Within DFT-r2SCAN, Ru_Co at the Σ3 (112)[1-10] STGB in fluorite-type CoSi2 (solute concentration per unit boundary area: 2.89 nm⁻²) is found to have a shortest Ru-Si contact of 2.40 Å, a Bader charge of the Ru solute of -1.18 e and a dilation normal to the GB plane relative to the clean GB of 0.10 Å.